Computed values

According to DFT-PBEsol, Fe₁₇Sc₂C₃ [R3̄m] (+1.2% uniaxial strain along [0001]) has a volume of 11.2 Å³/atom.

At the DFT-PBEsol level, ordered Cd₀.₅Hg₀.₅S [P3m1] (-0.75% biaxial strain in the (0001) plane) (remark: without LO-TO splitting) shows a highest zone-center phonon of 295 cm-1.

According to HSE06+D4, AlInMgO₄ [R3m] (+2% uniaxial strain along [1-100]) has a calculated smallest direct gap of 4.208 eV.

At the DFT (LDA) level, TaNbCN [P4/mmm] (+1.2% biaxial strain in the (001) plane) shows a density of states within about 0.2 eV of the Fermi level of 0.411 states/eV per atom and a mean Fermi velocity of 8.541 10⁵ m/s.

According to DFT-PBE, tetragonal BeSO₄ (at 2 GPa) has a lowest optical phonon at the zone centre (negative if imaginary) of 182.0 cm⁻¹ and a mean electronic relative permittivity of 2.439.

At the DFT-PBE level, ordered Cd₀.₇₅Zn₀.₂₅Te [Cm] shows a lattice constant a of 17.01 Å, a lattice constant b of 4.574 Å, a lattice constant c of 15.87 Å, a density of 5.546 g/cm³, a mean distance to the nearest neighbour of 2.774 Å and a β of the conventional cell of 117.7 °.

According to DFT-PBE, CoNiSn2 [Pmm2] has a longest distance from Co to its first shell of neighbours of 3.051 Å.

According to DFT-PBE, ordered Ga₀.₇₅Al₀.₂₅P₀.₅As₀.₅ [Pmm2] (+2% uniaxial strain along [001], other dimensions held) has an energy relative to the unstrained cell of 2.865 meV/atom and a uniaxial stress, positive in tension of 2.202 GPa.

According to DFT-PBE, Cu₂Ru₄Ta₃Ti₃ [P3̄m1] (+1.2% biaxial strain in the (0001) plane) has a calculated band gap of 0.00 eV.

According to DFT (LDA), ZrCdO₂Br₂ [P4mm] (on the lattice of PbZrO2Br2) has an electron effective mass of 0.43 m_e.

At the BLYP level, GaAs [P6₃/mmc] shows a density of states within about 0.2 eV of the Fermi level of 0.564 states/eV per atom, a mean Fermi velocity of 6.970 10⁵ m/s and an energy relative to the zinc blende structure of 466.0 meV/atom.

According to DFT-PBEsol, InAgPdTi [F4̄3m] (at 4 GPa) has a volume of 16.3 Å³/atom.

At the DFT-r2SCAN level, Pb₃Na [Pm3̄m] shows a bulk modulus of 37 GPa.

At the DFT (LDA) level, a nanosheet of Bi₂Te₃ (+1.5% biaxial strain in its plane) shows an ionization potential of 5.68 eV.

At the DFT-r2SCAN level, Zr₂HfPb₃S₉ [P3m1] shows a density of 5.431 g/cm³, a mean distance to the nearest neighbour of 2.531 Å, a lattice constant a of 7.069 Å, a lattice constant c of 8.980 Å and a mean distance from the S site to its first shell of neighbours of 2.601 Å.

Experiment gives FeLaO3 (orthorhombic perovskite, Pnma) a saturation moment per atom of 0.0088 μB (single crystal, in a saturating field, weak ferromagnetic moment of canted antiferromagnet, bulk). According to DFT-r2SCAN, cubic FeLaO₃ has a magnetic moment of 0.83 μB/atom.

According to DFT-PBE, CuCo [P6̄m2] (-1.6% biaxial strain in the (10-10) plane) has a magnetic moment of 0.78 μB/atom.

According to PET-OMAD-S (machine-learned potential), CoSbS [P2₁3] (-1% uniaxial strain along [001]) has an energy relative to the unstrained cell of 1.247 meV/atom and a uniaxial stress, positive in tension of -2.513 GPa.

According to MACE-MPA-0 (machine-learned potential), ordered PbGe₂.₅Si₂.₅ [P3m1] (+1.6% biaxial strain in the (0001) plane, other dimensions held) has an energy relative to the unstrained cell of 5.377 meV/atom and a mean in-plane stress, positive in tension of 2.094 GPa.

According to revPBE, In₂CuLi [F4̄3m] has a volume of 19.9 Å³/atom.

In the lab, KBr (Fm-3m) shows a static permittivity of 4.78 (bulk). At the DFT-PBEsol level, B1 KBr shows a static dielectric constant of 5.2.

According to DFT-PBE, chalcopyrite GaCuSe₂ (at 2 GPa) has a lowest optical phonon at the zone centre (negative if imaginary) of 61.66 cm⁻¹.

At the HSE03 level, TiHf₂SiO₈ [I4̄m2] (+2.4% uniaxial strain along [110], other dimensions held) shows a calculated smallest direct gap of 5.214 eV.

At the rev-vdW-DF2 level, SnCdO₂ [P4mm] shows a formation energy of -1.12 eV/atom.